{"compound": "gas-phase reaction [MoCp(CO)3]2 → 2 MoCp(CO)3", "method": "a collision-limit estimate on ωB97M-V//PBE0-D3(BJ)", "remark": "not checked against measurements", "log10 of an upper bound on the high-pressure rate constant in s⁻¹ (200 °C)": 4.7, "log10 of an upper bound on the high-pressure rate constant in s⁻¹ (300 °C)": 7.7, "log10 of an upper bound on the high-pressure rate constant in s⁻¹ (400 °C)": 9.7}
{"compound": "amorphous Si4O5N2", "system": "reaction Si-O + H2O → Si-OH + H-O of one molecule with one Si-O bond, at one 1.65 Å bond picked for a low transition state, with the attacked Si bonded to 2 O and 2 N, and the leaving O to 2 Si at an angle of 91° to the bond", "method": "r2SCAN on r2SCAN+rVV10 geometries", "remark": "barely checked against measurements; a learned potential made the glass; probably about 0.2 eV too low, to judge by coupled cluster on molecules; the highest of 2 saddles", "transition-state energy (relative to the free gas and the empty glass) [eV]": 0.17, "activation barrier (from the molecule's lowest state beside the bond) [eV]": 0.25}
{"compound": "the reaction cyclo[CH2CH2CH2CHCH]* → cyclo[CH2CH2CHCHCH]* + H* on Si-terminated CoSi2(111)", "method": "harmonic transition-state theory on RPBE//rev-vdW-DF2", "remark": "the reactant is unbound in this method, so this means little", "log10 of the forward rate constant in s⁻¹ (200 °C)": 6.9, "log10 of the forward rate constant in s⁻¹ (300 °C)": 8.1, "log10 of the forward rate constant in s⁻¹ (400 °C)": 8.9}
{"compound": "an isolated pair of neutral Cu and Mo atoms", "system": "lowest electronic state found, classical scattering by the repulsive part of the potential, by centre-of-mass energy", "method": "scalar-relativistic LDA", "remark": "not checked against measurements", "momentum-transfer cross section (at 100 eV) [Å²]": 3.85, "momentum-transfer cross section (at 300 eV) [Å²]": 2.44, "momentum-transfer cross section (at 1000 eV) [Å²]": 1.38, "momentum-transfer cross section (at 3000 eV) [Å²]": 0.748}
{"compound": "amorphous SiO2 surface with an OH density of 4.1 nm⁻²", "system": "tricarbonyl(trimethylenemethane)ruthenium adsorbed on a full inhibitor layer of (tert-butyl)(dimethylamino)dimethylsilane (bound by SiMe2(tBu)(NMe2) + H* → SiC6H15* + C2H7N; 2.1 per nm²), at a gas pressure of 10 Pa, in a 1.45 nm² simulation cell", "method": "transition-state theory on ωB97M-V//r2SCAN+rVV10", "remark": "not checked against measurements; one patch of a glass that a learned potential made; the slab has a lower form; with estimated vibrations", "log10 of the equilibrium fractional coverage by the intact molecule, ignoring reactions (250 °C)": -7.4}
{"compound": "amorphous Si3N4, surface groups: 4.3 NH2/nm² + 4.3 NH/nm²", "system": "(2,4-dimethylpentadienyl)(ethylcyclopentadienyl)ruthenium adsorbed on a full inhibitor layer of acetic acid (bound by AcOH + NH2* → C2H3O2* + NH3; 4.3 per nm²), less one molecule per cell,, slab cell with a surface area of 1.16 nm²", "method": "HSE06-D3(BJ)//r2SCAN+rVV10", "remark": "not checked against measurements; one patch of a glass that a learned potential made; the slab has a lower form", "molecular adsorption energy (negative if bound) [eV]": -1.07}
{"compound": "CH3C(C)CHC(CH3)CH2O* + O* → CH3C(C)CHC(CH3)CHO* + OH* on Ru(10-11)", "method": "harmonic transition-state theory on rev-vdW-DF2", "remark": "this method missed its lab check on barriers", "log10 of the forward rate constant in s⁻¹ (200 °C, per site at unit coverages)": -0.6, "log10 of the forward rate constant in s⁻¹ (300 °C, per site at unit coverages)": 1.9, "log10 of the forward rate constant in s⁻¹ (400 °C, per site at unit coverages)": 3.7, "log10 of the backward rate constant in s⁻¹ (300 °C, per site at unit coverages)": -0.8}
{"compound": "gaseous W(CO)4(NH3)", "system": "name: amminetetracarbonyltungsten", "method": "PBE0-D3(BJ)//ωB97X-D3(BJ)", "remark": "not checked against measurements", "vertical ionization energy [eV]": 7.55, "adiabatic ionization energy [eV]": 7.41, "vertical electron affinity [eV]": 1.05, "adiabatic electron affinity [eV]": 1.32, "anion vertical detachment energy [eV]": 1.62}
{"compound": "Σ9 (114)[1-10] symmetric tilt grain boundary in rock-salt HfN", "method": "RPBE", "remark": "not checked against measurements", "grain boundary energy [J/m²]": 1.562}
{"compound": "zinc blende GeSi", "system": "germanium vacancies, ordered cell, defect charge +2, defect density 1e20 cm⁻³, scattering by free carriers not included", "method": "HSE06 (partly with r2SCAN force constants) + T-matrix and Boltzmann transport", "remark": "the same calculation in r2SCAN missed its lab check on dopants that give free carriers; from a small supercell, whose images affect the defect strongly; the real, disordered material conducts heat much less well; a lower structure may have been missed; this charge state may not be the stable one; rough, as an atom is too loosely held to be harmonic", "mean phonon-defect scattering rate (0.5 THz) [ns⁻¹]": 0.43, "mean phonon-defect scattering rate (1 THz) [ns⁻¹]": 16, "mean phonon-defect scattering rate (1.5 THz) [ns⁻¹]": 650, "mean phonon-defect scattering rate (2 THz) [ns⁻¹]": 99, "mean phonon-defect scattering rate (3 THz) [ns⁻¹]": 100, "mean phonon-defect scattering rate (4 THz) [ns⁻¹]": 120}
{"compound": "adsorbate-free W(110) against non-crystalline Si3N4 with 4.3 NH2 and 4.3 NH per square nanometre", "system": "initial uptake of MoCl5 after the inhibitor 1-hexyne (100 Pa; a layer with a one-molecule gap in each cell wherever it stays), precursor pressure of 10 Pa", "method": "transition-state theory on optB88-vdW//r2SCAN+rVV10 (no better than guessing on published processes)", "remark": "r2SCAN+rVV10 missed its lab check on sticking probabilities; first steps on ideal surfaces, not a film's selectivity; one patch of a glass that a learned potential made; the limits are for a further step that takes 1 s or no time; the slab has a lower form; this approach missed its lab check on selectivity; uptake on Si3N4 may be too high; uptake on W(110) is rough", "lower limit of log10 of the uptake rate on W(110) over that on Si3N4 (250 °C)": -11.1, "lower limit of log10 of the uptake rate on W(110) over that on Si3N4 (400 °C)": -12.6, "lower limit of log10 of the uptake rate on W(110) over that on Si3N4 (550 °C)": -13.1, "upper limit of log10 of the uptake rate on W(110) over that on Si3N4 (250 °C)": -0.4, "upper limit of log10 of the uptake rate on W(110) over that on Si3N4 (400 °C)": -1.3, "upper limit of log10 of the uptake rate on W(110) over that on Si3N4 (550 °C)": -1.6}
{"compound": "rhodium metal", "space_group": "Fm-3m", "system": "freestanding 1.14 nm (100) film, 6-atomic-layer slab, ordered N adsorption on the top side at a coverage of 6.9 × 10¹⁴ atoms/cm², conduction along [001] at 300 K", "method": "RPBE on rescaled r2SCAN geometries", "remark": "not checked against measurements", "ballistic conductance per width (Fermi level shifted by -0.2 eV) [G₀/nm]": 20.1, "ballistic conductance per width (Fermi level shifted by -0.1 eV) [G₀/nm]": 20.5, "ballistic conductance per width (Fermi level shifted by +0.1 eV) [G₀/nm]": 21.6, "ballistic conductance per width (Fermi level shifted by +0.2 eV) [G₀/nm]": 20.5}
{"compound": "amorphous InGaZnO4", "system": "O atom (bonded to 1 In, 1 Ga and 1 Zn; to 1 In, 1 Ga and 2 Zn without the defect; 2.72 Å from the defect) at interstitial H (charge +1; as a hydroxyl; nearest metals Zn at 2.5 Å, In at 2.6 Å, Ga at 3.0 Å, In at 3.0 Å and In at 3.2 Å)", "method": "HSE06 on r2SCAN geometries", "remark": "such values missed their lab check; a learned potential made the glass; includes a lasting rearrangement of the glass", "quadrupole coupling C_Q of ¹⁷O [MHz]": 6.07}
{"compound": "wurtzite gallium nitride", "space_group": "P63mc", "system": "point defect Ga_i, most favourable atomic arrangement for each defect charge", "method": "r2SCAN", "remark": "not checked against measurements", "transition level above valence band (+3/+2) [eV]": 1.25, "pressure coefficient of the transition level's height above the valence band (+3/+2) [meV/GPa]": 16, "pressure coefficient of the transition level's depth below the conduction band (+3/+2) [meV/GPa]": 19}
{"compound": "a-In–Ga–Zn–O with cation ratio In:Ga:Zn = 1:3:6", "system": "Zn atom (bonded to 4 O; 3.59 Å from the defect) at an O vacancy (charge 0; the missing O was bonded to 1 In, 2 Ga and 1 Zn; nearest metals Ga at 1.6 Å, Ga at 1.7 Å, Zn at 1.8 Å, In at 2.8 Å and Ga at 3.2 Å)", "method": "LAK on r2SCAN geometries", "remark": "such values missed their lab check; a learned potential made the glass", "quadrupole coupling C_Q of ⁶⁷Zn [MHz]": 50.3}
{"compound": "bare TiN(100) versus amorphous SiO2 with 4.1 OH per nm²", "system": "initial uptake of bis(cyclopentadienyl)ruthenium after the inhibitor acetylacetone (enol) (100 Pa; a full layer wherever it stays), precursor at 10 Pa", "method": "transition-state theory on r2SCAN+rVV10 (no better than guessing on published processes)", "remark": "this method missed its lab check on sticking probabilities; first steps on ideal surfaces, not a film's selectivity; one patch of a glass that a learned potential made; the slab has a lower form; this approach missed its lab check on selectivity; uptake on TiN(100) may be too low", "log10 of the uptake rate on TiN(100) over that on SiO2 (150 °C)": -43.4, "log10 of the uptake rate on TiN(100) over that on SiO2 (250 °C)": -35.9, "log10 of the uptake rate on TiN(100) over that on SiO2 (350 °C)": -30.7}